Calculated properties

PBEsol+DMFT at 600 K with a fixed double counting predicts that Ba3Fe4Zn2As4P2 [I4mm] has a minimum of the magnetic-ion character at the VBM and at the CBM (DMFT, 0 if gapless or if the gap is set by a wide band) of 0.00 %.

r2SCAN+rVV10 gives BiCo$_3$ [P4/nmm, No. 129] (remark: the magnetic order is undecided) a net magnetic moment μ of 1.3 μ_B/atom.

HSE gives andalusite (Al$_2$SiO$_5$) a theoretical minimum direct band gap of 6.83 eV. When it is measured, the band gap is 9.2 eV (andalusite, 300 K, normal-incidence specular reflectance).

r2SCAN+rVV10 predicts that GeS2 [Pca21] has a ρ$_{calc}$ of 3.25 g/cm3 and a cohesive energy of 3.48 eV per atom. As measured, GeS2 (phase not stated) has a density of 2.9 g/cm³ and a cohesive energy of 3.63 eV per atom (heats of formation).

r2SCAN+U predicts that NiYBO$_4$ [P2$_1$/m, No. 11] has a net magnetic moment μ of 0.0 μ_B/atom.

r²SCAN predicts that SnInV$_4$Nb$_2$ [Pmmn, No. 59] has a net magnetic moment μ of 0.0 μ_B/atom.

a learned potential, on a structure that the potential relaxed and DFT didn't gives ZnRhAs [Pnma, No. 62] a MLIP-relaxed volume (no DFT relaxation) of 15.35 Å³ per atom, a formation energy from a machine-learning potential on its own relaxed structure without DFT relaxation of -0.329 eV per atom and an energy relative to competing phases from a machine-learning potential, on a geometry optimized with the potential but not with DFT of 177 meV/atom.

r2SCAN+rVV10 gives Na$_6$Cd$_2$O$_8$ [R3m, No. 160] a bulk modulus B of 70 GPa.

r²SCAN gives TiSr$_2$SiO$_6$ [P2$_1$/m, No. 11] (nonmagnetic calculation) a volume per atom of 13 Å³ per atom.

r²SCAN gives AuTaO4 [Pbcm] a ρ$_{calc}$ of 9.53 g/cm3, an E$_{compound}$ − E$_{competing}$ phases of 96 meV/atom and a cohesive energy of 5.56 eV per atom.

r²SCAN gives RhFe$_2$Ta [P4/nmm, No. 129] (remark: the magnetic order is undecided) a largest atom-resolved magnetic moment of 2.98 μ_B, a μ_0M_s of 1.03 T, an absolute value of the spin polarization at E$_F$ of 5 % and an energy change from FM to the most stable non-FM ordering of 1 meV per magnetic atom.

r²SCAN gives Mn$_{12}$Ti$_{12}$N$_5$ [F$\bar{4}$3m, No. 216] a volume per atom of 13 Å³ per atom.

r²SCAN predicts that the (101) facet of FeScC [P4$_2$/mmc, No. 131] has a work function φ of 3.3 eV.

r²SCAN predicts that Heusler GaPd$_2$Sc has a formation energy per atom of -0.9 eV per atom.

r²SCAN gives MnPdGe2 [Cmc21] a volume per atom of 17 Å³ per atom.

r²SCAN predicts that the (311) facet of Re$_2$SrBaO$_6$ [Fm$\bar{3}$m, No. 225] (remark: may be polar) has a γ$_{surf}$ of 1.4 J/m².